Computed values

Q: What does PBEsol give for a (110) film of Cs2CrF6 (about 13 Å thick, with H for the outermost F)?
A: The net moment is 0.22 μB/atom.

Q: What does r2SCAN give for a neutral vacant aluminum site (Va_Al) (site 1 of 4) in WMoCuAl9 (space group P312, no. 149) (supercell size: 36 atoms)?
A: The density of states within about 0.4 eV of the Fermi level is 0.457 states/eV per atom.